GGA-PBEsol gives the (110) surface of fcc cesium (10.7 Å film) a vacuum work function of 1.96 eV. In the lab, Cs (bcc, Im-3m) shows a work function of 2.18 eV (single crystal, (110) face).
GGA-PBE predicts that the (010) surface of orthorhombic PtRu2 [Immm] (9.6 Å film) has a surface energy γ of 2.79 J/m².
GGA-PBEsol predicts that the (100) surface of orthorhombic CHf2Si [Imm2] (4.6 Å film) has a density of states within about 0.2 eV of the Fermi energy of 0.761 states/eV per atom.
GGA-PBEsol predicts that an As atom occupying a N lattice site in cubic gallium nitride (1 in 27) has a ΔE_sub of 3.39 eV.
r²SCAN predicts that GeSi3 [Cm] has an atomic volume of 20.7 A^3/atom.
HSE gives the (100) surface of Pb4SnSe5 [I4/mmm] (8.6 Å film) an electron affinity χ of 3.50 eV.
r2SCAN+rVV10 gives B1 yttrium nitride a theoretical bandgap energy of 0.56 eV. When it is measured, the band gap is 1.5 eV.
PET-OMat-S (machine-learned potential) predicts that the (010) surface of Nb5VN3 [Cm] (4.6 Å film) has a surface energy γ of 2.36 J/m².
PBE+D3(BJ) predicts that monoclinic Cd3MgO5Zn [Cm] (remark: doubtful: it includes the strain energy of another functional's geometry) has a MgZn4O5–MgCd4O5 mixing energy (Cm endmembers as reference) of 7.562 meV atom⁻¹.
PET-OMat-S+D3(BJ) (machine-learned potential) predicts that neutral antisite Ga on the Te sublattice (site 2 of 2) in trigonal Ga3InS2Te2 [P3m1] (32-atom cell, from the pure elements) has a formation energy of 2.06 eV.
GGA-PBE predicts that the (11-20) surface of wurtzite ZnO [P63mc] (4.9 Å film) has a valence band maximum below the vacuum level of 6.04 eV. In the lab, ZnO (P63mc) shows an ionisation energy of 8 eV (approximate).
PBE0@PBE predicts that the (110) surface of cubic BAs [F-43m] (16.9 Å film) has a theoretical minimum direct energy gap of 2.936 eV. Measurements on bulk BAs (F-43m) find a smallest direct gap of 4.12 eV (298 K, ellipsometry).